{"compound": "Ba2SrIn", "space_group": "P4/mmm", "method": "rev-vdW-DF2", "remark": "doubtful: it includes the strain energy of another functional's geometry", "E_f [eV/atom]": -0.2}
{"compound": "TiAgAl2", "space_group": "P4mm", "system": "neutral Al vacancy (next to 4 Ag and 8 Al), 32-atom cell", "method": "r²SCAN+D3(BJ)-ATM", "N(E) within ~0.4 eV of EF [states/eV per atom]": 0.520}